Computed values

Fe3Cu2Co2 (space group C2/m) / MS1 / mean density of states in a window of roughly ±0.2 eV centred on E_F 0.545 states/eV per atom / DOS spin polarization near E_F -41.23 % / maximum local spin moment 2.675 μB
AlB2-type zirconium diboride, -2% [0001] uniaxial strain / LDA / mean density of states in a window of roughly ±0.2 eV centred on E_F 0.112 states/eV per atom / ΔE vs. the undeformed cell 5.593 meV per atom / tension-positive uniaxial stress -8.692 GPa
Ir7Ni3 (space group C2/m), +0.75% biaxial strain in the (001) plane / BEEF-vdW / mean density of states in a window of roughly ±0.2 eV centred on E_F 1.445 states/eV per atom / DOS spin polarization near E_F 1.16 % / maximum local spin moment 0.467 μB
rhombohedral ordered Ge₀.₁₂₅Si₀.₈₇₅ (space group R-3m), (0001) plane strained biaxially by +0.8% / PBEsol / mean density of states in a window of roughly ±0.2 eV centred on E_F 0.449 states/eV per atom / ΔE vs. the undeformed cell 1.392 meV per atom / half-trace of the in-plane stress tensor (compression negative) 1.295 GPa